Computed values

formula; space group; system; method; remark; ¹⁷O Fermi contact term [MHz]; axial component of the ¹⁷O hyperfine tensor, (A∥ − A_iso)/2 [MHz]; ¹⁷O quadrupole coupling constant [MHz]; Voronoi spin population of the atom [electrons]
alpha-quartz silicon(IV) oxide; -; H–vacancy complex (H_i–V_Si), charge -2, spin 1/2, about C1 symmetry, nucleus: O with 2 Si at 1.58 to 1.87 Å, 2.3 Å from the atom with the most spin; DD-PBE0 on HSE06 geometries; -; -60.7; -9.93; -5.88; 0.056
monoclinic HfO2; P21/c; Al on Hf's site next to interstitial H, charge +1, spin 1/2, about C1 symmetry, nucleus: O with 1 Al at 1.99 Å and 3 Hf at 2.21 to 2.61 Å, 2.47 Å from the atom with the most spin; PBEsol on HSE06 geometries; a lower, rearranged state exists; -14.1; -21.3; -2.15; 0.139
α-aluminum(III) oxide; R-3c, #167; substitutional N on the O site, charge +2, spin 1/2, about C1 symmetry, nucleus: O with 4 Al at 1.88 to 2.08 Å, 2.52 Å from the atom with the most spin; DD-PBE0 on HSE06 geometries; -; -7.83; -7.72; 2.32; 0.043